RbGaSbH in P3m1
functional: SevenNet-l3i5+D3(BJ) (machine-learned potential)
shear modulus (Hill average): 12.12 GPa
Young's modulus (Hill average): 31.56 GPa
elastic constant C11: 49.72 GPa
elastic constant C12: 19.64 GPa
elastic constant C13: 17.72 GPa
elastic constant C33: 34.24 GPa

CuAgB₂S₄ in No. 82, (100) in-plane biaxial strain of +2.4%
functional: PBEsol
lowest optical phonon at the zone centre (negative if imaginary): 64.47 cm⁻¹

InAl₄P₄Sb in No. 160, -1.5% [112̄0] uniaxial strain
functional: PET-OMat-S (machine-learned potential)
energy relative to the unstrained cell: 1.577 meV/atom
uniaxial stress, positive in tension: -1.411 GPa

GaIn3As4 in P2/m, at 6 GPa
functional: PET-OMAD-S (machine-learned potential)
remark: without LO-TO splitting
top optical phonon: 217 cm-1